Computed values

Formula & Symmetry & System & Theory & Remark & Electron effective mass [mₑ] & measured \\
\hline
C$_{13}$H$_{10}$N$_{4}$O$_{5}$ & #5 & at p = 1 GPa & r²SCAN+D3(BJ) & doubtful & 3.20 & - \\
chalcopyrite copper aluminum sulfide & #122 & - & PBEsol & - & 0.20 & electron mass 0.12 m_e (single crystal, exciton reflectivity analysis) \\
MoSeTe & #8 & - & rev-vdW-DF2 & doubtful & 0.58 & - \\
BaIn2O4 & R-3m & on the lattice of BaBi2O4 & r²SCAN+D3(BJ) & - & 0.36 & - \\
Li$_{2}$MgCl$_{4}$ & #65 & - & TM & - & 0.40 & - \\
CsInZnF$_{6}$ & #149 & - & MGGAC & - & 0.64 & - \\
AgH$_{4}$WNO$_{4}$ & #82 & - & r²SCAN+D3(BJ) & - & 0.71 & - \\
YbH$_{4}$As$_{2}$ & #141 & - & HSE06 & - & 0.46 & - \\
C13H10N4S5 & C2 & - & HSE06+D3(BJ) & - & 1.52 & - \\
K2SnF6 & Fm-3m & - & r2SCAN & - & 0.70 & - \\
CaSiOSe$_{2}$ & #19 & - & r2SCAN & - & 0.65 & - \\
Ga$_{5}$N$_{2}$P$_{2}$As & #44 & - & WC & - & 0.08 & - \\
La$_{4}$SnPbO$_{10}$ & #10 & - & LDA & - & 0.36 & - \\
C6H6TlIO2 & P-1 & on the lattice of C6H6AlIO2 & rVV10 & - & 0.91 & - \\
Cs$_{2}$NaNF$_{6}$ & #225 & at p = 6 GPa & PBEsol & - & 1.46 & - \\
C$_{6}$H$_{28}$N$_{6}$S$_{6}$Ge$_{2}$ & #2 & - & PBEsol & doubtful & 2.43 & - \\
Al8C2S7O & Cm & +1.5% biaxial strain in the (010) plane & MS-PBEl & - & 0.35 & - \\
C$_{8}$Br$_{8}$O$_{2}$Te$_{2}$ & #2 & - & PBEsol & - & 8.81 & - \\
Cd5S4Se & R3m & +0.5% biaxial strain in the (0001) plane & PBEsol & - & 0.09 & - \\
Se$_{3}$Te$_{2}$ & #9 & - & rev-vdW-DF2 & - & 0.35 & - \\
C$_{8}$H$_{26}$Al$_{2}$N$_{4}$ & #2 & at p = 3 GPa & LDA & - & 1.24 & - \\
barium silicofluoride & #225 & - & MGGAC & - & 0.65 & - \\
PbBiSe$_{2}$F & #129 & - & r2SCAN & - & 0.19 & - \\
BN & Fmm2 & - & N12-SX & - & 0.46 & - \\